Computed values

| Formula | Space group | Case | Method | Result |
|---|---|---|---|---|
| CuLi2NaSe4Zr | No. 111 | - | DFT-PBE | formation energy -1.07 eV per atom |
| HfO6Pb2Sn | No. 87 | - | DFT-PBEsol | lattice constant a 5.728 Å; lattice constant c 8.255 Å; density 9.902 g/cm³; mean distance to the nearest neighbour 2.176 Å; shortest distance from Pb to its first shell of neighbours 2.632 Å; longest distance from Pb to its first shell of neighbours 3.178 Å |
| Co3Pd | No. 44 | uniaxial [100] strain of -2% | DFT (r2SCAN) | magnetic moment 1.46 μB per atom |
| PtS4Sn | No. 164 | biaxially strained by +1% in the (0001) plane | PBE+D3(BJ) | volume 20.2 Å³ per atom |